First-principles data

Crystal  Symmetry  System  Functional  Remark  Result
orthorhombic Sc2GeS4  Pnma  holes  r²SCAN+SOC  -  Seebeck coefficient S at T = 600 K and doping concentration 1e+18 cm⁻³ 549 μV/K; Seebeck coefficient S at T = 600 K and doping concentration 1e+19 cm⁻³ 354 μV/K; Seebeck coefficient S at T = 600 K and doping concentration 1e+20 cm⁻³ 177 μV/K; Seebeck coefficient S at T = 600 K and doping concentration 1e+21 cm⁻³ 67 μV/K
Nb2GaC MAX phase  -  -  DFT (r2SCAN)  -  298 K rms displacement ⟨u_c²⟩^(1/2) of niobium atoms 0.056 Å; rms vibrational amplitude of niobium in a direction perpendicular to c at 298 K 0.054 Å; 298 K rms displacement ⟨u_c²⟩^(1/2) of gallium atoms 0.059 Å; rms vibrational amplitude of gallium in a direction perpendicular to c at 298 K 0.102 Å; 298 K rms displacement ⟨u_c²⟩^(1/2) of carbon atoms 0.068 Å; rms vibrational amplitude of carbon in a direction perpendicular to c at 298 K 0.061 Å
trigonal BaCu2GeS4  P3121  -  DFT (r2SCAN)  -  one-dimensional rms displacement of Ba atoms at 298 K 0.098 Å; one-dimensional rms displacement of Cu atoms at 298 K 0.124 Å; one-dimensional rms displacement of Ge atoms at 298 K 0.083 Å; one-dimensional rms displacement of S atoms at 298 K 0.093 Å
rhombohedral calcium iridium silicide Ca2IrSi  R3m  -  PBEsol+SOC  -  plasma frequency 3.9 eV; rms electron speed at EF 0.44 ×10⁶ m/s; spin-summed density of states at the Fermi energy 0.82 per eV per atom; Eliashberg coupling constant λ 0.60; electron-phonon coupling parameter for transport 0.66; λtr-weighted median phonon energy 7.6 meV
Ag2O3  Fdd2  O 1s core level  hybrid DFT (HSE06)  -  electron binding energy with the valence band edge Ev taken as zero 526.34 eV
orthorhombic rubidium cadmium gold sulfide RbCdAuS2  Pcca  holes  HSE06+SOC  -  Seebeck coefficient S at T = 900 K and doping concentration 1e+18 cm⁻³ 660 μV/K; Seebeck coefficient S at T = 900 K and doping concentration 1e+19 cm⁻³ 462 μV/K; Seebeck coefficient S at T = 900 K and doping concentration 1e+20 cm⁻³ 271 μV/K; Seebeck coefficient S at T = 900 K and doping concentration 1e+21 cm⁻³ 120 μV/K
cubic CaCu3Ga2Sb2O12  Pn-3  -  r²SCAN and HSE06  -  ωLO,max 742 cm-1
CrB-type SrSi  -  holes  r²SCAN+SOC  The undoped crystal's own electrons and holes change the coefficient by 10 μV/K or more up to 10²¹ per cm³ at 300 K, up to 10²¹ at 600 K and up to 10²¹ at 900 K, and the second set's often at heavier doping and lower temperature too. Those values, of which some even have their sign reversed, hang on the overlap, and on giving electrons and holes the same relaxation time. r2SCAN can close a real gap  Seebeck coefficient S at T = 300 K and doping concentration 1e+18 cm⁻³ 1 μV/K; Seebeck coefficient S at T = 300 K and doping concentration 1e+19 cm⁻³ 1 μV/K; Seebeck coefficient S at T = 300 K and doping concentration 1e+20 cm⁻³ 1 μV/K; Seebeck coefficient S at T = 300 K and doping concentration 1e+21 cm⁻³ 1 μV/K
monoclinic Li4Sr3Si2N6  C2/m  at 300 K  DFT (r2SCAN)  -  phonon thermal conductivity 3.1 W/(m·K); isotopically pure κph 3.1 W/(m·K); lattice thermal conductivity κL for 100 nm grains 2.5 W/(m·K); phonon thermal diffusivity Dph 1.3 mm²/s; CV 2.46 MJ/(m³ K); anharmonic phonon linewidth as a percentage of phonon frequency (weighted by heat capacity) 2.8
orthorhombic TmVO3  -  at 300 K  r²SCAN+U  -  phonon thermal conductivity 6.1 W/(m·K); isotopically pure κph 6.1 W/(m·K); lattice thermal conductivity κL for 100 nm grains 3.9 W/(m·K); phonon thermal diffusivity Dph 2.1 mm²/s; CV 2.96 MJ/(m³ K); anharmonic phonon linewidth as a percentage of phonon frequency (weighted by heat capacity) 2.0
monoclinic copper magnesium indium telluride CuMgInTe3  Cm  at 300 K  r²SCAN+rVV10  -  phonon thermal conductivity 6.2 W/(m·K); isotopically pure κph 6.3 W/(m·K); lattice thermal conductivity κL for 100 nm grains 3.0 W/(m·K); phonon thermal diffusivity Dph 4.8 mm²/s; CV 1.28 MJ/(m³ K); anharmonic phonon linewidth as a percentage of phonon frequency (weighted by heat capacity) 1.4
monoclinic CsUO3Cl  P21/m  -  DFT (r2SCAN)  -  high-frequency dielectric constant 3.30; ε0 − ε∞ 6.25; refraction index 1.82; Δn 0.299; R (below Eg) 0.084; electronic contribution to the polarizability 14.4 Å³ per formula unit